Computed values

r²SCAN predicts that nickel interstitial migration in theta-aluminum(III) oxide (path: the lowest for long-range travel along one line, charge +2) (remark: a rival form or path lies close; the supercell may bias an open shell's anisotropy; it may have changed its form; not checked against measurements) has an activation energy for migration under -2% biaxial strain in the (001) plane of 1.116 eV.

r²SCAN gives Au segregated at the Σ3 (111)[1-10] symmetric tilt grain boundary in fcc Cu (solute on the Cu site 2.1 Å away from the interface plane, boundary area of 0.66 nm² per solute atom) (remark: this method missed its lab check) an E_seg vs. substitutional solute in bulk Cu (E_seg < 0: segregation favored) of 0.01 eV.

rev-vdW-DF2 gives the reaction Si3H8* → SiH3SiH2SiH2* + H* on Si-terminated tetragonal MoSi2(112) precovered with 4.0 PF3 per nm² (1.24 nm² cell) (remark: the layer has a lower arrangement that the search missed; the surface itself rearranges; counts from the reactant's rearranged layer; the top may be too high, as its layer is in a higher form than the reactant's; the search may have missed a lower arrangement of the layer) a transition-state Si–H bond length for the bond being broken of 1.63 angstrom, a TS imaginary mode frequency with a frozen slab (absolute value) of 78 cm-1, a total net Bader charge of the adsorbed species in the TS geometry of -0.03 e and a ΔZPE‡ (forward) of -0.05 eV.

PBEsol ΔSCF on r2SCAN geometries gives lead substituting for zinc in zinc-blende ZnS (charge 0, atom: Zn with 4 S at 2.33 to 2.34 Å, 5.4 Å from the defect) (remark: such values missed their lab check, which had only other elements) a change in zinc 2p binding energy from its perfect-crystal value of 0.02 eV.

r²SCAN predicts that an In atom (bonded to 6 O at 2.11 to 2.28 Å) in amorphous In-Ga oxide (In:Ga = 2:1) (defect-free, quenched sample 7) (remark: such values missed their lab check, which had only other elements; a learned potential made the glass; the sign means little, as η is near 1) has a ¹¹⁵In NQCC (C_Q) of -141 MHz and an asymmetry parameter of the nuclear quadrupole interaction of 0.92.

r2SCAN+rVV10 predicts that single Sr atom on freestanding 1T-HfSe2 monolayer with two Se vacancies at nearest sites on opposite faces (remark: this method missed its lab check; the empty opening is metastable) has a binding energy at the most stable site, relative to the free atom (positive = bound) of 3.25 eV, an ETS − E_free atom for penetration through the sheet of -1.67 eV, an energy at the most stable site relative to bulk Sr of -1.27 eV, a relative energy of the pass-through transition state (zero: Sr atom in its bulk) of 0.31 eV, an energy at the most stable site relative to an adatom on the pristine sheet of 0.21 eV and an ETS for penetration vs. adatom on the pristine sheet of 1.79 eV.

r²SCAN predicts that vacancy-assisted titanium migration in ditantalum carbide (Ta2C) (space group P-3m1) (substitutional on the Ta site, paired with V_Ta) (remark: not checked against measurements; activation energies built on it missed their lab check) has an Em in the (001) plane of 3.35 eV, an upper bound on the 3D migration barrier of 6.06 eV and a peak energy of the highest impurity–vacancy exchange step, measured from the most strongly bound impurity–vacancy pair of 2.62 eV.

HSE06 predicts that Ga on Al's site next to a vacancy of N in wurtzite AlN (space group P63mc) (net spin 0 μB at charge +3 and 1 μB at charge +2) (remark: such barriers missed their lab check, and real ones can be far lower) has a ΔEb for hole capture, q = +2 (classical, from potential energy curves along the configuration coordinate) of 0.02 eV and an Eb (Marcus), hole capture, q = +2 of 0.02 eV.